Simulation summary

DFT-PBEsol run on PbN3Cl in P21/m, uniaxial strain ε = +1.6% along [001] (remark: without LO-TO splitting) finished: highest Γ-point phonon frequency = 2084 1/cm
r2SCAN+D3(BJ) run on alpha-bismuth(III) telluride (remark: doubtful) finished: c-axis component of the lattice thermal conductivity tensor at room temperature = 0.609 W/m·K [observed: thermal conductivity = 0.7 W/(m K) (along c, 300 K, lattice part)]
DFT-r2SCAN run on 33R-silicon carbide, (11-20)-plane biaxial strain: +1% finished: frequency of the lowest Γ-point optical mode (negative values denote imaginary frequencies) = 84.91 1/cm
DFT-HSE06 run on D1a WNi4, uniaxial strain ε = +2% along [100] finished: frequency of the lowest Γ-point optical mode (negative values denote imaginary frequencies) = 164.0 1/cm